Computed values

[HLE17] 3R-gallium monoselenide, ε_[11-20] = +1%, uniaxial: reciprocal of the direction-averaged inverse hole effective mass = 0.453 m₀; vs observed: GaSe (phase not stated): hole mass 0.5 m_e (density-of-states, approximate value, p-type, Hall constant)
[DFT-HSE06] HgCoC4N4Se4 (I-4), +0.8% biaxial strain in the (001) plane: reciprocal of the direction-averaged inverse hole effective mass = 2.516 m₀, highest spin moment of any atom = 2.604 Bohr magnetons, strain energy = 0.162 meV/atom, mean in-plane stress (negative in compression) = 0.126 GPa
[DFT-PBEsol] AlGa4PAs4 (R3m): reciprocal of the direction-averaged inverse hole effective mass = 0.125 m₀
[SCAN+rVV10] beta-cristobalite silicon(IV) oxide (I-42d), +2.4% equibiaxial strain in (100), other strain components zero: reciprocal of the direction-averaged inverse hole effective mass = 3.176 m₀, strain energy = 5.515 meV/atom, mean in-plane stress (negative in compression) = 2.668 GPa